Simulation summary

PtAl in P2₁3, Pt_Al defect
functional: LAK + defect scattering theory
remark: not checked against measurements; only the initial slope, as a whole at.% may add far less; may not be converged with the cell's size; spin-orbit coupling would change it
dilute-limit defect resistivity per at.%: 66.5 μΩ cm per at.%

aqueous [WO₂(O₂)(OH)]⁻ ion, roughly trigonal bipyramidal, singlet, ligand bound by 2 O; ligand, in any protonation state: peroxide
functional: ωB97M-V/SMD//B3LYP-D4 with no outer waters
IAO-derived charge on the tungsten atom: 2.09 e
IAO-derived net charge of bound O₂: -1.04 e
average net charge per oxo ligand from IAO population analysis: -0.81 e
net IAO charge on coordinated hydroxide: -0.43 e
IAO charge on the most positive H: 0.417 e

RuAl(110) (clean surface), Ru atom (bonded to 6 C, and to Al of the surface) of intact adsorbed (benzene)(1,3-cyclohexadiene)ruthenium, θ = 1.00 nm⁻²
functional: r²SCAN ΔSCF on r²SCAN+rVV10 geometries
remark: its lab check passed, but had no case like this; partly dissociated, with a bond stretched by over 18%; at best metastable, as a reacted form is lower; less sure for a transition metal in a compound
ΔBE(Ru 3d5/2) vs. the substrate peak: 1.43 eV
Ru 3d5/2 initial-state shift vs. the substrate line: 1.29 eV
Ru 3d5/2 core-level shift from the substrate line (final-state part only): 0.14 eV

clean a-InGaZnO₄ slab, Si atom (in H8NSi3; bonded to 3 H and N; Si-N 1.80 Å) of reacted trisilylamine (split into H8NSi3 (on O and Zn) and H (on Ga)), θ = 0.86 nm⁻²
functional: PBEsol ΔSCF on r²SCAN+rVV10 geometries
remark: not checked against measurements; one small patch, and a learned potential made the glass; other products may be lower
Si 2p3/2 XPS chemical shift vs. the Si atom bonded to 3 H and N in the free SiH₃(NSi₂H₆) molecule: 0.11 eV

bixbyite In2O3 in Ia-3, vanadium (V, which isn't a vacancy) on In's site, on the In site with 6 O neighbours at a mean 2.19 Å, net spin 1 μB at charge +1 and 2 μB at charge 0
functional: DD-r²SCAN + one-dimensional multiphonon theory with HSE06 coupling
remark: the carrier changes its orbital on the way; other routes probably dominate; such values missed their lab check badly, and real capture can be far faster
direct non-radiative multiphonon capture cross-section for electrons at 300 K, defect initially in charge state +1: 1.5e-15 cm²

amorphous In-Ga-Zn oxide (In:Ga:Zn = 3:1:1), O atom (bonded to 4 In at 2.09 to 2.40 Å), defect-free, quenched sample 4
functional: r²SCAN with semicore states
remark: such values missed their lab check; a learned potential made the glass
¹⁷O C_Q: 2.57 MHz

low quartz (SiO₂), nearest-neighbor F_O–P_Si pair, most stable configuration of each charge state
functional: r²SCAN
remark: not checked against measurements
defect relaxation volume for q = 0: 19.1 Å^3
dE_f/dε for biaxial strain in the (001) plane, tension positive, q = 0: -96 meV/%
rate of change of the formation energy with uniaxial-stress tensile strain along [100], q = 0, lowest value over orientations: -50 meV/%
dE_f/dε for uniaxial stress ∥ [100] (ε > 0 in tension, q = 0, max. over orientations): -21 meV/%

tellurantimony (Sb₂Te₃), Mgᵢ defect, dopant-favourable growth limit, μ_Mg − μ_Mg(elemental) = -1.83 eV
functional: r²SCAN+rVV10 with HSE06 band edges + a hydrogenic model with r²SCAN's band mass
remark: an unsure finite-size correction; a lower state may be missing; not checked against measurements
energy of formation for net charge +1 with the electron chemical potential at the VBM: 1.23 eV
energy of formation for net charge 0 with the electron chemical potential at the VBM: 1.66 eV

conversion of adsorbed MoO(NH)Cl₂ to adsorbed MoO(HCl)NCl on Mo/N-terminated β-Mo₂N(001)
functional: r²SCAN+rVV10//rev-vdW-DF2
remark: the same calculation in rev-vdW-DF2 missed its lab check
activation energy from the adsorbed reactant: 2.45 eV

monoclinic ZrO2 in P21/c, Cl on O's site next to interstitial H, charge +2, at a 3-fold site of O, C1 symmetry, local vibrational mode: the 2nd highest of 2, a bend or wag of H across its bond to O
functional: HSE06 at r²SCAN's lattice
harmonic frequency: 918 1/cm

alpha-quartz GeO2 in P3121, interstitial W
functional: HSE06
remark: a lower state may be missing; spin-orbit coupling matters here, and is left out; less sure for a partly filled d or f shell; a charge may not be stable; the host's gap may be too narrow; this method missed its lab check
(4+/3+) level relative to the valence band maximum: 2.31 eV
(4+/3+) level's depth below the conduction band minimum: 3.54 eV
(3+/2+) level relative to the valence band maximum: 2.54 eV
(3+/2+) level's depth below the conduction band minimum: 3.31 eV

amorphous phosphosilicate with a 1:8 phosphorus-to-silicon atom ratio (represented by Si₃₂P₄O₇₄), one CO molecule, site of lowest insertion energy in one supercell, nearest atom of the unperturbed glass 3.05 Å from its center, tightest contact O–O 3.08 Å
functional: rev-vdW-DF2 on r²SCAN+rVV10 geometries
remark: not checked against measurements; the glass is a bond-switching model
solution energy E_sol (gas-phase reference, negative = bound): -0.26 eV

gaseous MoF2Cl3⁺, singlet, cation of: trichlorodifluoromolybdenum
functional: ωB97X-D3(BJ)
Hirshfeld charge of the molybdenum atom: 0.97 e
Hirshfeld (stockholder) charge of each F atom: -0.14 e
Hirshfeld (stockholder) charge of each Cl atom: 0.10 e

4H-SiC, In_C defect, 4H, hex. C site, net charge -1, 1E+20 defects/cc, excl. free-carrier scattering
functional: HSE06 (partly with r²SCAN force constants) + T-matrix and Boltzmann transport
remark: the same calculation in r2SCAN missed its lab check on dopants that give free carriers; the defect's scattering is probably a little low; from a small supercell, whose images affect the defect strongly
average phonon-defect scattering rate at 2 THz due to force-constant changes only: 0.24 ns⁻¹
average phonon-defect scattering rate at 3 THz due to force-constant changes only: 1.3 ns⁻¹
average phonon-defect scattering rate at 4 THz due to force-constant changes only: 4.6 ns⁻¹
average phonon-defect scattering rate at 6 THz due to force-constant changes only: 59 ns⁻¹
average phonon-defect scattering rate at 8 THz due to force-constant changes only: 200 ns⁻¹
average phonon-defect scattering rate at 12 THz due to force-constant changes only: 130 ns⁻¹

SrNiIn₄ in Cmcm, r2SCAN-relaxed structure, a < c < b
functional: HSE06 + Boltzmann transport with a constant relaxation time
remark: the same calculation in r2SCAN missed its lab check on Hall coefficients for a constant mean free path
295 K ordinary Hall coeff. (low field, B along a, − for electrons, + for holes): -1.01 ×10⁻¹⁰ m³/C
ordinary low-field Hall coefficient RH for B ∥ b at 295 K (negative for electrons): 0.701 ×10⁻¹⁰ m³/C
ordinary Hall coefficient R0 in the low-field limit (T = 295 K, H ∥ c, negative for electrons): 1.67 ×10⁻¹⁰ m³/C
directionally averaged low-field Hall coefficient R0 at T = 295 K: 0.454 ×10⁻¹⁰ m³/C

gaseous Hf(NHMe)(OMe)3, name: trimethoxo(methylamido)hafnium
functional: binary-encounter-Bethe (BEB) theory on Hartree-Fock orbitals with an ωB97M-V threshold
remark: not checked against measurements; Hartree-Fock's electronic state may differ from DFT's
σ_ion (total, electron impact, 10 eV): 0.325 Å²
σ_ion (total, electron impact, 12 eV): 0.771 Å²
σ_ion (total, electron impact, 15 eV): 2.56 Å²
σ_ion (total, electron impact, 20 eV): 6.79 Å²
σ_ion (total, electron impact, 30 eV): 13.7 Å²
σ_ion (total, electron impact, 50 eV): 19.9 Å²